DFT (PBEsol) gives monoclinic (P21/c) Hf0.5Zr0.5O2 with S on 6.25% of the anion sites (stress-free, one quasi-random Hf16Zr16O60S4 cell) (remark: not checked against measurements) a shortest axis of the pseudocubic unit cell of 5.161 Å, a pseudocubic lattice parameter bpc, with apc ≤ bpc ≤ cpc of 5.215 Å and a length of the longest pseudocubic cell edge of 5.287 Å. DFT (PBEsol) predicts that polar orthorhombic (Pca21) Hf0.5Zr0.5O2 with Ti on 6.25% of the cation sites (clamped to the polar phase's (111) plane at -3% biaxial strain, in its own lowest orientation, one quasi-random Hf15Zr15Ti2O64 cell) (remark: not checked against measurements) has a shortest axis of the pseudocubic unit cell of 4.972 Å, a pseudocubic lattice parameter bpc, with apc ≤ bpc ≤ cpc of 4.986 Å and a length of the longest pseudocubic cell edge of 5.162 Å. DFT (r2SCAN) gives HfO2:Sr (Pca2₁, 3.12% cation-site substitution, 1.56% of O sites vacant for charge balance) (clamped to the polar phase's (111) plane at +1% biaxial strain, in its own lowest orientation, one quasi-random Hf31SrO63 cell) (remark: not checked against measurements) a shortest axis of the pseudocubic unit cell of 5.056 Å, a pseudocubic lattice parameter bpc, with apc ≤ bpc ≤ cpc of 5.099 Å and a length of the longest pseudocubic cell edge of 5.283 Å. hybrid DFT (HSE06) predicts that monoclinic ZrO2, space group P21/c, doped with boron (6.25% of cation sites) and containing 1.56% compensating oxygen vacancies (stress-free, one quasi-random Zr30B2O63 cell) (remark: not checked against measurements) has a shortest axis of the pseudocubic unit cell of 5.149 Å, a pseudocubic lattice parameter bpc, with apc ≤ bpc ≤ cpc of 5.166 Å and a length of the longest pseudocubic cell edge of 5.338 Å.